formula; system; functional; remark; result
the reaction SiI2* → SiI* + I* on Ni/Si-terminated NiSi(010) (axes b < a < c); -; harmonic transition-state theory on r²SCAN+rVV10//rev-vdW-DF2; the same calculation in rev-vdW-DF2 missed its lab check on barriers; "decadic logarithm of the forward rate coefficient in s⁻¹ at 200 °C 9.8; decadic logarithm of the forward rate coefficient in s⁻¹ at 300 °C 10.3; decadic logarithm of the forward rate coefficient in s⁻¹ at 400 °C 10.7; log10 of the reverse rate constant in s⁻¹ at 300 °C, per site at unit coverages 7.8; log10 of the fraction of gas-phase collisions with the surface that lead to reaction at 300 °C 0.0"
As dangling bond (backed by one Al, one Ga and one In) near the interface of Al2O3 on As-terminated In0.5Ga0.5As(001); 0.8 Å into the In0.5Ga0.5As from interface 2, the lower As-terminated (001) face of In0.5Ga0.5As against Al2O3, Fermi level at the VBM of In0.5Ga0.5As, against H2 molecules; HSE; "one site in one model; the carrier is trapped on other atoms nearby; not checked against measurements"; formation energy of the defect in charge state 0 relative to the same site passivated by hydrogen 0.39 eV
adsorbate-free Cu(111); N atom (bonded to H, N and C) of intact adsorbed benzotriazole, coverage 1.14 per nm²; RPBE ΔSCF on r²SCAN+rVV10 geometries; its lab check passed, but had no case like this; Fermi-referenced N 1s XPS binding energy calibrated to a single measured peak 400.96 eV
In-Ga-Zn oxide (amorphous, 2:3:1 metal atomic ratio); "O atom (bonded to 2 Ga and 1 Zn; 3.41 Å from the defect) at an O vacancy (charge +2; the missing O was bonded to 2 Ga and 1 Zn; nearest metals Zn at 1.6 Å, Ga at 2.4 Å, Ga at 2.7 Å, Zn at 3.5 Å and Ga at 3.5 Å)"; HSE06 on r²SCAN geometries; "such values missed their lab check; a learned potential made the glass"; electric quadrupole coupling constant C_Q of the O-17 nucleus 6.61 MHz